{"compound": "SrAu4Sn", "space_group": "C2/m", "method": "r2SCAN", "plasma frequency ωp [eV]": 3.76, "square root of the mean-square Fermi velocity [×10⁵ m/s]": 5.71, "λ × ρ0 [×10⁻¹⁶ Ω m²]": 21.2, "lowest Drude plasma frequency [eV]": 3.69, "maximum plasma frequency [eV]": 3.83, "product of resistivity and electron mean free path along the most favourable axis [×10⁻¹⁶ Ω m²]": 20.4}
{"compound": "La5InGa2", "space_group": "I4/mcm", "method": "r2SCAN", "plasma frequency ωp [eV]": 1.63, "square root of the mean-square Fermi velocity [×10⁵ m/s]": 1.80, "λ × ρ0 [×10⁻¹⁶ Ω m²]": 37.5, "lowest Drude plasma frequency [eV]": 1.21, "maximum plasma frequency [eV]": 1.80, "product of resistivity and electron mean free path along the most favourable axis [×10⁻¹⁶ Ω m²]": 32.0}
{"compound": "BaYSn3", "space_group": "Cmcm", "method": "r2SCAN", "plasma frequency ωp [eV]": 2.61, "square root of the mean-square Fermi velocity [×10⁵ m/s]": 4.37, "λ × ρ0 [×10⁻¹⁶ Ω m²]": 34.4, "lowest Drude plasma frequency [eV]": 1.92, "maximum plasma frequency [eV]": 3.35, "product of resistivity and electron mean free path along the most favourable axis [×10⁻¹⁶ Ω m²]": 21.6}
{"compound": "Ti6Ni7Al16", "space_group": "Fm-3m", "method": "r2SCAN", "plasma frequency ωp [eV]": 2.43, "square root of the mean-square Fermi velocity [×10⁵ m/s]": 3.08, "λ × ρ0 [×10⁻¹⁶ Ω m²]": 29.4}